Simulation summary

glassy InGaZnO$_{4}$, Zn atom (bonded to 4 O; 3.32 Å from the defect) at an O vacancy (charge +2; the missing O was bonded to 1 In and 3 Zn; nearest metals Zn at 2.0 Å, In at 2.2 Å, Zn at 2.4 Å, Zn at 2.7 Å and Zn at 3.3 Å) | r2SCAN (remark: not checked against measurements; a learned potential made the glass; includes a lasting rearrangement of the glass; without the cell's charged background, about 0.2 eV higher per unit of positive charge; with the core hole its sign may differ) | Zn 1s binding energy shift without final-state effects, relative to the Zn average in the defect-free film: 0.08 eV | Zn 1s binding energy shift without final-state effects, relative to the same atom in the absence of the defect: 0.06 eV